Simulation summary

We ran PBE on orthorhombic Li3Ge (Cmmm, orthorhombic) and found that its volume per atom is 16.4 Å^3/atom. We ran BEEF-vdW on cubic CdClF (P213, cubic) and found that its volume per atom is 19.1 Å^3/atom.